amorphous InGaZnO4 (cooled at 270 K/ps), In atom (neighbours O at 2.09, 2.10, 2.14, 2.23, 2.26 and 2.51 Å; nearest metal Ga at 2.99 Å; 2.77 Å from the defect) at interstitial H (charge +1; as a hydroxyl; nearest metals Ga at 2.3 Å, Zn at 2.5 Å, Zn at 2.7 Å, In at 2.8 Å and In at 3.5 Å); DFT-r2SCAN (remark: such values missed their lab check, which had only other elements; a learned potential made the glass; includes a lasting rearrangement of the glass); ¹¹⁵In quadrupole coupling C_Q (eQV_zz/h): 288 MHz; asymmetry η_Q of the quadrupole coupling tensor: 0.24